DFT results

r2SCAN+D3(BJ) gives a (010) slab of Sc6Sb3AsSe2 (space group C2/m, no. 12) (11.8 Å film) a density of states within about 0.2 eV of the Fermi level of 0.491 states/eV per atom. HSE06 predicts that a (10-10) slab of Mg5In (space group R32, no. 155) (9.5 Å film) has a density of states within about 0.2 eV of the Fermi level of 0.386 states/eV per atom. HSE06 gives a (10-10) slab of CoCuSn6 (space group R-3, no. 148) (7.0 Å film) a density of states within about 0.2 eV of the Fermi level of 0.342 states/eV per atom. optB86b-vdW+SOC gives CeAl2Ge2 (space group P-3m1, no. 164) a density of states within about 0.2 eV of the Fermi level of 1.542 states/eV per atom, a largest spin moment on one atom of 0.740 μB and a largest orbital moment on one atom, in size of 0.495 μB.